First-principles data

Task: estimate the rev-vdW-DF2 result for RhCl(PF3)2(a) → Rh(PF3)2(a) + Cl(a) on the Rh(111) surface with a preadsorbed oxygen density of 5.1 atoms/nm² (slab cell with a surface area of 1.57 nm²) (remark: this method missed its lab check on clean surfaces' barriers; the barrier may be too high, as the path starts above the reactants' lowest state).
Answer: energy barrier for the surface reaction from the adsorbed initial state 0.43 eV, transition-state energy referenced to the vapor-phase reactant -2.23 eV and change in apparent activation energy relative to the clean surface, both measured from the gas phase 1.02 eV

Task: estimate the r2SCAN on HSE06 geometries result for the Mg–P complex (MgGa–PN) in gallium(III) nitride (GaN) (charge 0, spin 1/2, about C3v symmetry, nucleus: Mg with 3 N at 1.99 Å and 1 P at 2.49 Å, part of the defect, 2.49 Å from the atom with the most spin) (remark: the isotropic part lacks core polarization).
Answer: isotropic part of the ²⁵Mg hyperfine tensor 4.45 MHz and ²⁵Mg axial hyperfine parameter b (A∥ = a + 2b) -1.56 MHz

Q: What does HSE06 give for the Mg–Zr complex (MgAl–ZrAl) in α-aluminum oxide (R-3c) (charge -1, spin 1/2, about C1 symmetry, nucleus: Zr with 6 O at 1.97 to 2.21 Å, part of the defect and with the most spin) (remark: hardly checked against measurements for such a metal; much of the isotropic part may be the PAW potential's error; the isotropic part is numerically unsure by about 3 MHz; the orbital term is left out, and may be large; the isotropic part lacks core polarization)?
A: The isotropic hyperfine parameter a for zirconium-91 is 139 MHz.

Q: What does HSE06 give for Cr on the B site (CrB) in c-boron arsenide (total spin moment of 2 μB in the +1 charge state and 3 μB in the 0 charge state) (remark: may be a broken-symmetry spin state)?
A: The (+/0) CTL above the VBM is 0.30 eV and the (+/0) CTL below the CBM is 1.53 eV.